Computed values

the study of doping limits (r²SCAN, against HSE06's band edges) run on Hf2ZrN4 in Cmcm finished: depth of the n-type pinning level below the bottom of the conduction band = -1.49 eV, p-type doping limit above the VBM = 0.37 eV
the study of doping limits (r²SCAN+rVV10, against HSE06's band edges) run on tetragonal MgCdSe₂ in P4̄m2 finished: depth of the n-type pinning level below the bottom of the conduction band = -0.47 eV, p-type doping limit above the VBM = 0.15 eV
the study of doping limits (r²SCAN, against HSE06's band edges) run on K2TaNbO6 in P4mm finished: depth of the n-type pinning level below the bottom of the conduction band = -1.44 eV
the study of doping limits (r²SCAN+rVV10, against HSE06's band edges) run on tetragonal Tl₂ZnGeTe₄ in I4̄2m finished: depth of the n-type pinning level below the bottom of the conduction band = 0.02 eV
the study of doping limits (r²SCAN, against HSE06's band edges) run on cubic Ba₆ZrO₈ in Fm3̄m finished: depth of the n-type pinning level below the bottom of the conduction band = -0.31 eV, p-type doping limit above the VBM = 1.04 eV
the study of doping limits (r²SCAN+rVV10, against HSE06's band edges) run on trigonal Ga₅AlSb₅As in P3m1 finished: depth of the n-type pinning level below the bottom of the conduction band = -0.26 eV, p-type doping limit above the VBM = -0.90 eV
the study of doping limits (r²SCAN, against HSE06's band edges) run on monoclinic Cd₂TiSn₂O₈ in C2/m finished: depth of the n-type pinning level below the bottom of the conduction band = 0.02 eV
the study of doping limits (r²SCAN+rVV10, against HSE06's band edges) run on orthorhombic AlNbCl₈ in Immm finished: depth of the n-type pinning level below the bottom of the conduction band = -0.62 eV
the study of doping limits (r²SCAN, against HSE06's band edges) run on tetragonal Sr₃Cu₂Sc₂O₅Te₂ in I4/mmm finished: depth of the n-type pinning level below the bottom of the conduction band = 2.49 eV
the study of doping limits (r²SCAN, against HSE06's band edges) run on tetragonal ZnIn₂GeN₄ in I4̄ finished: depth of the n-type pinning level below the bottom of the conduction band = -1.33 eV, p-type doping limit above the VBM = 1.24 eV
the study of doping limits (r²SCAN, against HSE06's band edges) run on monoclinic lanthanum ditelluride in C2/m finished: depth of the n-type pinning level below the bottom of the conduction band = 0.26 eV
the study of doping limits (r²SCAN+rVV10, against HSE06's band edges) run on PtSiS in P213 finished: depth of the n-type pinning level below the bottom of the conduction band = -0.43 eV
the study of doping limits (r²SCAN+rVV10, against HSE06's band edges) run on tetragonal MgCdGe₂As₄ in I4̄ finished: depth of the n-type pinning level below the bottom of the conduction band = -0.11 eV, p-type doping limit above the VBM = 0.06 eV, larger of the n-type and p-type doping limits = 0.06 eV
the study of doping limits (r²SCAN, against HSE06's band edges) run on In4Ga2O9 in C2/c finished: depth of the n-type pinning level below the bottom of the conduction band = -1.85 eV, p-type doping limit above the VBM = 1.56 eV
the study of doping limits (r²SCAN+rVV10, against HSE06's band edges) run on orthorhombic TbIrSe₃ in Pnma finished: depth of the n-type pinning level below the bottom of the conduction band = 0.28 eV, p-type doping limit above the VBM = -0.33 eV
the study of doping limits (r²SCAN+rVV10, against HSE06's band edges) run on Mg15OsBr6Cl26 in C2/m finished: depth of the n-type pinning level below the bottom of the conduction band = 3.61 eV, p-type doping limit above the VBM = -1.34 eV